First-principles data

| formula | space group | system | theory | remark | result | expt. |
|---|---|---|---|---|---|---|
| tetragonal Pb4S2SeTe | P4mm, tetragonal | Sb-for-Te substitution, substituted fraction x = 1/4 | DFT-LDA | doubtful | net spin moment of the cell 0.004 μB; largest spin moment on one atom 0.001 μB | - |
| Mn2Co8AlIn5 | P2/m | - | HISS | - | calculated band gap 0.0 eV | - |
| Nb6MoRu | I4/mmm | Ir substituting for Ru, 1 in 4 | optB88-vdW | doubtful: it includes the strain energy of another functional's geometry | substitution energy -0.5 eV | - |
| orthorhombic Co6Al5Ge | Cmmm, orthorhombic | - | DFT (PBEsol) | - | volume 11 Å³/atom | - |
| tetragonal YScZr6Cu4 | I4mm, tetragonal | - | r2SCAN+D3(BJ) | - | formation energy -0.1 eV/atom | - |
| monoclinic K2TiS3 | C2/c, monoclinic | neutral vacancy on the Ti sublattice, pure-element reservoirs, 24-atom supercell | r2SCAN meta-GGA | - | formation energy 6.5 eV | - |
| monoclinic Ca2LaTaO6 | C2/m, monoclinic | (010) slab, 8.8 Å thick film | HSE06 hybrid DFT | doubtful: the cells may differ in a second way, such as a distortion that only some of them made, so their differences needn't come from the stated change | calculated band gap 3.7 eV | - |
| tetragonal Y3CuZn2 | P4/mmm, tetragonal | (101) slab, 6.6 Å thick film | HISS | - | calculated band gap 0.0 eV | - |
| trigonal KCdSbCl6 | P312, trigonal | (11-20) slab, 6.8 Å thick film | N12 | - | ionization energy 7.1 eV | - |
| fcc ruthenium monohydride | - | Ti-for-Ru substitution, substituted fraction x = 1/16 | MACE-MPA-0 (machine-learned potential) | - | substitution energy -2.3 eV | - |
| trigonal Ca3Bi2Sb | P-31m, trigonal | neutral vacancy on the Bi sublattice, pure-element reservoirs, 36-atom supercell | DFT (PBEsol) | doubtful | formation energy 0.9 eV | - |
| hexagonal Ag3Sn | P63/mmc, hexagonal | - | r2SCAN meta-GGA | - | lattice constant a 6.016 Å; lattice constant c 4.819 Å; density 9.724 g/cm³; mean distance to the nearest neighbour 2.957 Å; shortest distance between two atoms 2.946 Å | a = 2.98 Å (hcp); Ag3Sn (Pmmn): density = 9.83 g/cm³ (aged filings) |